Computed values

Calculations on MgZnO₂ (space group R-3m) ([1-100] axis strained by -2.4%, remaining dimensions unchanged) with PBEsol yield a lowest Γ-point phonon frequency excluding acoustic modes (imaginary reported as negative) of 165.3 cm^-1, a one-third of the trace of the high-frequency dielectric tensor of 3.974 and a mean long-wavelength refractive index of 1.993. Calculations on Zr₃Si₃N₈ (space group P-6) with PET-MAD-S 1.6+D3(BJ) (machine-learned potential) yield a lowest Γ-point phonon frequency excluding acoustic modes (imaginary reported as negative) of -225.0 cm^-1. Calculations on HfSSe (space group P3m1) ([1-100] axis strained by +1.5%, remaining dimensions unchanged) with PET-OMAD-S+D3(BJ) (machine-learned potential) yield a lowest Γ-point phonon frequency excluding acoustic modes (imaginary reported as negative) of 112.0 cm^-1. With PBEsol, we obtain for a nanosheet of molybdenum(IV) sulfide (-1.6% in-plane uniaxial strain perpendicular to the shortest lattice vector) a lowest Γ-point phonon frequency excluding acoustic modes (imaginary reported as negative) of 285.8 cm^-1. With LDA, we obtain for HfW (space group Cmmm) a lowest Γ-point phonon frequency excluding acoustic modes (imaginary reported as negative) of 97.25 cm^-1. Calculations on BST 50/50 (space group Cm) (biaxially strained by +2% in the (001) plane) with MACE-MPA-0+D3(BJ) (machine-learned potential) yield a lowest Γ-point phonon frequency excluding acoustic modes (imaginary reported as negative) of 89.66 cm^-1. Calculations on CdSnS2 (space group R-3m) with PBEsol yield a lowest Γ-point phonon frequency excluding acoustic modes (imaginary reported as negative) of 71.05 cm^-1. With PBE, we obtain for L12 Au₃Ni (space group Pm-3m) (pressure: 8 GPa) a lowest Γ-point phonon frequency excluding acoustic modes (imaginary reported as negative) of 93.75 cm^-1.